PBEsol ΔSCF on r2SCAN+rVV10 geometries run on pristine β-Si3N4(0001), surface Si atom (bonded to 3 N, and to O of the adsorbate; 0.2 Å below the adsorbate-free surface's top heavy atom) beside intact adsorbed CO, surface concentration Γ = 0.67 nm⁻² (remark: its lab check passed, but had no case like this; the surface is metastable, as it has a lower form) finished: BE(Si 2p3/2) relative to E_vac of the surface prior to adsorption (single-line experimental calibration) = 108.42 eV, binding energy offset of the silicon 2p3/2 photoemission peak from the substrate's own peak = 1.69 eV
PBEsol ΔSCF on r2SCAN+rVV10 geometries run on Si(110), with one H on each top Si atom, surface Si atom (bonded to 3 Si, and to Mo of the adsorbate; level with the adsorbate-free surface's top heavy atom) beside the adsorbed product of the step Si-H* + MoO2Cl2 → Si-MoO2Cl* + HCl, coverage 0.80 per nm² (remark: its lab check passed, but had no case like this; the product may have lower forms) finished: BE(Si 2p3/2) relative to E_vac of the surface prior to adsorption (single-line experimental calibration) = 104.12 eV, binding energy offset of the silicon 2p3/2 photoemission peak from the substrate's own peak = 0.09 eV
HSE06 ΔSCF on r2SCAN+rVV10 geometries run on amorphous SiO2 after drying, with 1.4 free OH/nm² and exposed, strained Si centers, surface Si atom (bonded to 4 O, and to S of the adsorbate; 1.5 Å below the adsorbate-free surface's top heavy atom) beside intact adsorbed MeSH, surface concentration Γ = 0.69 nm⁻² (remark: its lab check passed, but had no case like this; one small patch, and a learned potential made the glass; the surface is metastable, as it has a lower form) finished: BE(Si 2p3/2) relative to E_vac of the surface prior to adsorption (single-line experimental calibration) = 109.40 eV, binding energy offset of the silicon 2p3/2 photoemission peak from the substrate's own peak = 0.55 eV
RPBE ΔSCF on r2SCAN+rVV10 geometries run on pristine TiN(100), Si atom (bonded to O and 3 C) of intact adsorbed SiMe3(OEt), surface concentration Γ = 0.86 nm⁻² (remark: its lab check passed, but had no case like this; the hole is probably overscreened in this small cell) finished: Si 2p3/2 XPS peak position on a Fermi-referenced binding-energy scale calibrated with one measured line = 102.72 eV
PBEsol ΔSCF on r2SCAN+rVV10 geometries run on bare, unpassivated NiSi(010) (space group No. 62, Pnma setting, b shortest), surface Si atom (bonded to 4 Ni, and to O of the adsorbate; level with the adsorbate-free surface's top heavy atom) beside intact adsorbed O2, surface concentration Γ = 0.89 nm⁻² (remark: its lab check passed, but had no case like this; the thin slab distorts; the surface is metastable, as it has a lower form; at best metastable, as a reacted form is lower) finished: Si 2p3/2 XPS peak position on a Fermi-referenced binding-energy scale calibrated with one measured line = 99.77 eV, binding energy offset of the silicon 2p3/2 photoemission peak from the substrate's own peak = 0.00 eV
r2SCAN ΔSCF on r2SCAN+rVV10 geometries run on bare CoSi2(111), ending in a Si-Co-Si trilayer, surface Si atom (bonded to 3 Co and 3 Si, and to C of the adsorbate; level with the adsorbate-free surface's top heavy atom) beside reacted ZnMe2 (split into CH3Zn (on Co) and CH3 (on Si)), coverage 0.91 per nm² (remark: its lab check passed, but had no case like this; other products may be lower) finished: Si 2p3/2 XPS peak position on a Fermi-referenced binding-energy scale calibrated with one measured line = 98.95 eV, binding energy offset of the silicon 2p3/2 photoemission peak from the substrate's own peak = -0.44 eV, Si 2p3/2 initial-state shift vs. the substrate line = -0.44 eV, final-state (screening) contribution to the Si 2p3/2 binding energy shift from the substrate line = 0.00 eV
r2SCAN ΔSCF on r2SCAN+rVV10 geometries run on clean (0001) face of Al2O3 in the alpha phase, Si atom (bonded to H and 3 Cl, and to O of the surface) of intact adsorbed SiHCl3, surface concentration Γ = 0.73 nm⁻² (remark: its lab check passed, but had no case like this; at best metastable, as a reacted form is lower; a bond of the surface opens) finished: BE(Si 2p3/2) relative to E_vac of the surface prior to adsorption (single-line experimental calibration) = 108.79 eV
PBEsol ΔSCF on r2SCAN+rVV10 geometries run on clean Ir(111), Si atom (in C2H6ClSi; bonded to 2 C and Cl, and to Ir of the surface) of reacted SiMe2Cl2 (split into C2H6ClSi (on Ir) and Cl (on Ir)), surface concentration Γ = 0.98 nm⁻² (remark: its lab check passed, but had no case like this; other products may be lower) finished: Si 2p3/2 XPS peak position on a Fermi-referenced binding-energy scale calibrated with one measured line = 100.03 eV
PBEsol ΔSCF on r2SCAN+rVV10 geometries run on pristine RuAl(110), Si atom (bonded to C and 3 Cl) of intact adsorbed SiMeCl3, surface concentration Γ = 1.00 nm⁻² (remark: its lab check passed, but had no case like this; at best metastable, as a reacted form is lower) finished: Si 2p3/2 XPS peak position on a Fermi-referenced binding-energy scale calibrated with one measured line = 102.72 eV